DFT results

compound & case & theory & remark & segregation energy from a substitutional site in bulk Rh (negative if bound) (most stable site) [eV] \\
\hline
Zr-doped Rh Σ5 (210)[001] symmetric tilt grain boundary (fcc) & one solute atom per 0.81 nm² & PBEsol & the same calculation in r2SCAN missed its lab check & -0.70 \\